Computed values

Crystal & Space group & Case & Method & Remark & Result \\
\hline
VFe$_{4}$Au & F$\bar{4}$3m & - & DFT-PBEsol & doubtful & unit cell dimension a 6.624 Å \\
SrMgZn2F8 & Cmmm & (010) surface, 3.5 Å film & DFT-PBEsol & - & surface energy per unit area 0.6 J/m² \\
Hf$_{2}$NbAl (010) surface & Cmcm & thickness t = 4.9 Å & TM & - & work function Φ 3.5 eV \\
L12 AuCu3 & Pm-3m & Ag substituting for Au, 1 in 8 & DFT-r2SCAN & - & unit cell dimension a 3.736 Å; average nearest-neighbor distance at the 12-coordinate dopant site 2.640 Å; ΔV$_{atom}$/V$_{atom}$ -0.088 % \\
K2NiF4-type Sr$_{2}$VO$_{4}$ & - & $\mathrm{Pt_{V}}$, 1/5 substitution & MS-B86bl & - & density of electronic states g(E) within roughly 0.4 eV on either side of the Fermi level 0.169 states/eV per atom; spin polarisation near the Fermi level 99.28 %; net μ$_{spin}$ per cell 4 μB; maximum site-projected spin moment 0.977 μB \\
HfSn$_{2}$Se$_{6}$ & - & $\mathrm{Ta_{Hf}}$ in a sheet, 1/4 substitution & DFT-r2SCAN & doubtful & substitution energy 1.6 eV \\
Ti$_{2}$Pt$_{3}$Zn & C2/m & - & r²SCAN+rVV10 & - & total magnetic moment per atom 0.1 Bohr magnetons per atom \\
AuSnBi & F-43m & neutral Au-on-Sn antisite, 24-atom cell & DFT-r2SCAN & - & mean radial shift ⟨Δr⟩ of the defect's first neighbours (negative if inward) 0.071 Å; maximum host-atom displacement 0.120 Å \\
CaAlSi (100) surface & I4$_{1}$md & thickness t = 8.4 Å & DFT-PBEsol & - & surface energy per unit area 1.0 J/m² \\
Y$_{4}$SiSeS$_{2}$ & P2/m & $\mathrm{V_{S}}^{0}$ (site 2 of 2), 32-atom simulation cell, with respect to the elemental phases & DFT-HSE06 & doubtful: it includes the strain energy of another functional's geometry & E$_{f}$ 4.5 eV \\
LiRhSe$_{2}$ (10$\bar{1}$0) surface & P$\bar{3}$m1 & thickness t = 9.8 Å & DFT-HSE06 & - & calculated smallest direct gap 0.530 eV \\
NbWRuCo$_{5}$ & Pmm2 & $\mathrm{W_{Ru}}^{0}$, 32-atom simulation cell, with respect to the elemental phases & r²SCAN+SOC & doubtful: it includes the strain energy of another functional's geometry & E$_{f}$ 0.9 eV \\
Sc$_{4}$Co$_{2}$Au & R$\bar{3}$m & - & PET-OMat-S (machine-learned potential) & - & elastic modulus C$_{44}$ 45.67 GPa; Voigt-Reuss-Hill Poisson ratio ν$_{VRH}$ 0.347; v$_{L}$ (polycrystal) 4.558 km/s; transverse elastic wave velocity in the polycrystal 2.205 km/s; Θ$_{D}$ (elastic) 280.0 K \\
YZrZn$_{2}$ (110) surface & Fm$\bar{3}$m & thickness t = 7.2 Å & DFT-HSE06 & - & density of electronic states g(E) within roughly 0.2 eV on either side of the Fermi level 0.802 states/eV per atom \\
Pd4Au5 & - & (100) film, about 8 Å thick ({110} on the underlying cubic axes), with Ag for the outermost Au & DFT-HSE06 & - & density of electronic states g(E) within roughly 0.2 eV on either side of the Fermi level 0.377 states/eV per atom \\
BiSb$_{3}$Se$_{6}$ & P2$_{1}$/m & $\mathrm{Cl_{Se}}$ (site 4 of 6), 1/24 substitution & DFT-HSE06 & doubtful: it includes the strain energy of another functional's geometry & substitution energy 0.1 eV \\
Hf3TaRh2 & P4/mmm & (110) surface, 9.2 Å film & DFT-HSE06 & - & calculated band gap 0.0 eV \\
IrCo2Ni & P-6m2 & (11-20) surface, 5.2 Å film & r²SCAN+rVV10 & doubtful: it includes the strain energy of another functional's geometry & surface energy per unit area 2.9 J/m² \\
ScPbIO$_{6}$ (11$\bar{2}$0) surface & P312 & thickness t = 10.7 Å & DFT-HSE06 & - & calculated band gap 3.5 eV \\
ordered In$_{0.75}$Ga$_{0.25}$N & P3m1 & $\mathrm{Si_{N}}$ (site 2 of 4), 1/16 substitution & MACE-MPA-0+D3(BJ) (machine-learned potential) & - & substitution energy 2.6 eV \\
W2TiMoS8 & P3m1 & Bi substituting for Mo, 1 in 4 & r²SCAN+D3(BJ) & - & substitution energy 6.4 eV \\
Pd4AuZn5 & P4/mmm & (110) surface, 8.1 Å film & DFT-PBEsol & - & surface energy per unit area 1.5 J/m² \\
SnSSe & R3m & Te substituting for Se (site 2 of 2), 1 in 8 & DFT-PBEsol & - & calculated ε(lowest unoccupied) − ε(highest occupied) 0.042 eV \\
CoPt & - & thin film exposing the (001) face, around 7 angstroms thick, outermost platinum swapped out for palladium & DFT-HSE06 & - & calculated band gap 0.0 eV \\
Pb$_{2}$CdO$_{2}$Br$_{2}$ & C2/m & - & r²SCAN+rVV10 & - & unit cell dimension a 12.37 Å; b 3.880 Å; c 7.970 Å; theoretical density 7.459 g/cc; average nearest-neighbor distance 2.400 Å; mean bond length at the Br site for 2-fold coordination 2.867 Å \\
Nb$_{2}$WTiO$_{8}$ (100) surface & Cmmm & thickness t = 10.2 Å & HSEsol & - & calculated band gap 0.0 eV \\
Ti3CN2 & P4/nmm & (100) surface, 7.5 Å film & MACE-MPA-0 (machine-learned potential) & - & surface energy per unit area 2.9 J/m² \\
AlSiCN & P3m1 & - & MACE-MPA-0+D3(BJ) (machine-learned potential) & - & Voigt–Reuss–Hill shear modulus 133.1 GPa; VRH-averaged elastic modulus E 331.3 GPa; elastic modulus C$_{11}$ 418.5 GPa; elastic modulus C$_{12}$ 145.2 GPa; elastic modulus C$_{13}$ 78.38 GPa; elastic modulus C$_{33}$ 505.7 GPa \\
Co6LiZnGa4 & I4/mmm & - & DFT-r2SCAN & - & formation energy per atom 0.0 eV/atom \\
KInS (001) surface & Cmcm & thickness t = 6.0 Å & TM & - & E$_{vac}$ − E$_{CBM}$ 2.3 eV \\
B7N4P3 & Cm & sheet, 1 layer & rVV10 & - & calculated smallest direct gap 1.387 eV \\
MgZnIn & P-6m2 & (11-20) surface, 6.9 Å film & DFT-PBEsol & - & surface energy per unit area 0.7 J/m² \\